First-principles data

HSE06 on r2SCAN geometries run on amorphous InGaZnO4 of low density (5.24 g/cm³), 24 In atoms, defect-free, quenched sample 2 (remark: such values missed their lab check, which had only other elements; a learned potential made the glass) finished: mean size of the quadrupole coupling C_Q of ¹¹⁵In (over all) = 221 MHz, mean size of the quadrupole coupling C_Q of ¹¹⁵In (over the 3 bonded to 4 O) = 327 MHz, mean size of the quadrupole coupling C_Q of ¹¹⁵In (over the 13 bonded to 5 O) = 234 MHz, mean size of the quadrupole coupling C_Q of ¹¹⁵In (over the 7 bonded to 6 O) = 154 MHz